Computed values

optB86b-vdW predicts that a bilayer of HfSSe (S-Hf-Se from the bottom) in AbC BcA stacking (sites lettered from the bottom, anions in capitals) (remark: not checked against measurements) has a valence-band maximum (VBM) vs. vacuum above the slab of -5.853 eV and a conduction band minimum relative to the top vacuum level of -5.290 eV.

HSE06 on r²SCAN+rVV10 geometries predicts that a Janus MoSSe homobilayer with atomic sequence Se-Mo-S-S-Mo-Se and stacking sequence AbA BcB from bottom to top (at 8 GPa vertical pressure, sites listed from the bottom up, capitals for anions) (remark: not checked against measurements) has a Γ-point valence band edge referenced to the upper vacuum level of -4.619 eV, a contribution of layer 1 from the bottom to the valence band maximum of 46 %, a contribution of layer 2 from the bottom to the valence band maximum of 54 %, an E$_{CBM}$(K) − E$_{vac}$ (top side) of -3.881 eV, a contribution of layer 1 from the bottom to the conduction band minimum of 100 % and a contribution of layer 2 from the bottom to the conduction band minimum of 0.00 %.